DFT results

| Formula | Case | Functional | Remark | Result |
|---|---|---|---|---|
| amorphous SiO2 with 4.1×10¹⁴ OH/cm² | reaction O-H* + HfCp(NMe2)3 → O-Hf(C5H5)(NMe2)2* + HNMe2 (HfCp(NMe2)3 = (cyclopentadienyl)tris(dimethylamido)hafnium) at a full inhibitor layer of trimethoxy(propyl)silane (bound by Si(nPr)(OMe)3 + H* → SiC5H13O2* + CH4O; 2.8 per nm²), less one molecule per cell,, lateral cell area 1.45 nm², under 10 Pa of gas | transition-state theory on r2SCAN+rVV10 | not checked against measurements; from a constrained structure, not a true saddle; one patch of a glass that a learned potential made; the slab has a lower form; the top may be a constrained point on the way into the layer; with estimated vibrations | Arrhenius activation energy of the reaction from the adsorbed state (250 °C) 1.08 eV; log10 of the prefactor of the reaction from the adsorbed state in s⁻¹ (250 °C) 10.2; log10 of the rate constant of the reaction from the adsorbed state in s⁻¹ (250 °C) -0.2; log10 of the reaction probability per collision (250 °C) -11.5 |
| bare Ru(0001) | reaction HfCp(NMe2)3 → C11H22HfN3* + H* (by C-H scission; HfCp(NMe2)3 = (cyclopentadienyl)tris(dimethylamido)hafnium) at a full inhibitor layer of thiophene (bound by thiophene → C4H4S*; 2.5 per nm²), 1.57 nm² cell, gas at 10 Pa | transition-state theory on r2SCAN+rVV10 | not checked against measurements; with estimated vibrations | Arrhenius activation energy of the reaction from the adsorbed state (250 °C) 0.48 eV; log10 of the prefactor of the reaction from the adsorbed state in s⁻¹ (250 °C) 8.4; log10 of the rate constant of the reaction from the adsorbed state in s⁻¹ (250 °C) 3.8; log10 of the reverse rate constant in s⁻¹ (250 °C) 12.2; log10 of the reaction probability per collision (250 °C) -6.9 |
| bare (110) face of tungsten | reaction HfCp(NMe2)3 → C11H22HfN3* + H* (by C-H scission; HfCp(NMe2)3 = (cyclopentadienyl)tris(dimethylamido)hafnium) at a full inhibitor layer of 1-hexyne (bound by BuCCH → C6H9* + ½ H2; 5.4 per nm²), less one molecule per cell,, lateral cell area 1.48 nm², under 10 Pa of gas | transition-state theory on r2SCAN+rVV10 | not checked against measurements; an unconfirmed saddle; with estimated vibrations | Arrhenius activation energy of the reaction from the adsorbed state (250 °C) 2.25 eV; log10 of the prefactor of the reaction from the adsorbed state in s⁻¹ (250 °C) 8.2; log10 of the rate constant of the reaction from the adsorbed state in s⁻¹ (250 °C) -13.5; log10 of the reaction probability per collision (250 °C) -27.3 |
| amorphous Si3N4 with 4.3×10¹⁴ cm⁻² NH2 and 4.3×10¹⁴ cm⁻² NH | reaction N-H* + SiMe3(NMe2) → N-SiMe3* + HNMe2 (SiMe3(NMe2) = (dimethylamino)trimethylsilane), lateral cell area 1.16 nm², under 10 Pa of gas | transition-state theory on rev-vdW-DF2//r2SCAN+rVV10 | this method missed its lab check on sticking probabilities; its edge-sharing tetrahedra may be unusually reactive; one patch of a glass that a learned potential made; the slab has a lower form | Arrhenius activation energy of the reaction from the adsorbed state (250 °C) 1.28 eV; log10 of the rate constant of the reaction from the adsorbed state in s⁻¹ (250 °C) -1.0; log10 of the reverse rate constant in s⁻¹ (250 °C) -2.6; log10 of the reaction probability per collision (250 °C) -13.7 |
| amorphous Al2O3 with 7.2×10¹⁴ OH/cm² | reaction [C4H7O2]* + MoCl5 → Cl* + [C4H7O2]MoCl4* at a full inhibitor layer of butanoic acid (bound by nPrCOOH + OH* → C4H7O2* + H2O; 4.5 per nm²), lateral cell area 1.11 nm², under 10 Pa of gas | transition-state theory on optB88-vdW//r2SCAN+rVV10 | not checked against measurements; from a constrained structure, not a true saddle; one patch of a glass that a learned potential made; the constraint may raise the top; the slab has a lower form; with estimated vibrations | Arrhenius activation energy of the reaction from the adsorbed state (400 °C) 0.81 eV; log10 of the rate constant of the reaction from the adsorbed state in s⁻¹ (400 °C) 4.3; log10 of the forward rate per site in s⁻¹, ignoring the reverse reaction (400 °C) -3.6 |
| amorphous HfO2 with 6.7×10¹⁴ OH/cm² | reaction O-H* + RuO4 → O-RuO3(OH)*, lateral cell area 1.19 nm², under 10 Pa of gas | transition-state theory on r2SCAN+rVV10 | this method missed its lab check on sticking probabilities; a structure isn't fully relaxed; one patch of a glass that a learned potential made | Arrhenius activation energy of the reaction from the adsorbed state (250 °C) 1.23 eV; log10 of the prefactor of the reaction from the adsorbed state in s⁻¹ (250 °C) 11.4; log10 of the rate constant of the reaction from the adsorbed state in s⁻¹ (250 °C) -0.4; log10 of the forward rate per site in s⁻¹, ignoring the reverse reaction (250 °C) -4.3 |
| pristine (100) surface of TiN | reaction Ru(EtCp)(dmpd) → C14H19Ru* + H* (by C-H scission, on the surface's metal atoms; Ru(EtCp)(dmpd) = (2,4-dimethylpentadienyl)(ethylcyclopentadienyl)ruthenium), lateral cell area 1.16 nm², under 10 Pa of gas | transition-state theory on optB88-vdW//r2SCAN+rVV10 | r2SCAN+rVV10 missed its lab check on sticking probabilities; its electronic state is in doubt | Arrhenius activation energy of the reaction from the adsorbed state (250 °C) 1.55 eV; log10 of the rate constant of the reaction from the adsorbed state in s⁻¹ (250 °C) -2.2; log10 of the reverse rate constant in s⁻¹ (250 °C) 3.0; log10 of the reaction probability per collision (250 °C) -9.5 |
| bare (111) face of copper | reaction HfCl4 → HfCl3* + Cl* at a full inhibitor layer of butylphosphonic acid (bound by BuPO3H2 → PC4H10O3* + ½ H2; 5.4 per nm²), less one molecule per cell,, lateral cell area 1.48 nm², under 10 Pa of gas | transition-state theory on rev-vdW-DF2//r2SCAN+rVV10 | not checked against measurements; from a constrained structure, not a true saddle; the inhibitors move aside, over an unknown barrier; the reference layer relaxed to a lower form; the top may be a constrained point on the way into the layer; with estimated vibrations | Arrhenius activation energy of the reaction from the adsorbed state (250 °C) 0.94 eV; log10 of the rate constant of the reaction from the adsorbed state in s⁻¹ (250 °C) 3.0; log10 of the reverse rate constant in s⁻¹ (250 °C) -7.7; log10 of the reaction probability per collision (250 °C) -12.1 |